First-principles data

Crystal	Symmetry	System	observed	Theory	Result
ordered Mg0.5Zn0.5O	P3m1	-	Mg0.5Zn0.5O (alloy): band gap 4.5 eV (film, metastable solid solution)	HSE	calculated largest energy gap near the Fermi level 3.313 eV; calculated gap between the highest occupied and lowest unoccupied levels 3.313 eV
Y3CuZn2	P4/mmm	-	-	r2SCAN+D3(BJ)	volume per atom 21.6 Å³ per atom
Sr2Ag3Zn4Sn	C222	Ni substituting for Zn (site 1 of 3), 1 in 12	-	GGA-PBEsol	density of electronic states g(E) within roughly 0.4 eV on either side of the Fermi level 0.456 states/eV per atom
SrYIr4	F-43m	neutral Ir-on-Y antisite, 24-atom cell	-	r²SCAN	average nearest-neighbor outward relaxation at the defect site -0.084 angstrom; greatest distance moved by any host atom 0.155 angstrom